Computed values

Within r2SCAN, interstitially incorporated Ag in amorphous Si2N2O (q = +1, average of the lowest-energy sites of the cells) (remark: this method missed its lab check; a learned potential made the glass; the guest binds to a flaw of the glass in some cells) is found to have a distance from Ag to its nearest atom of 2.29 Å.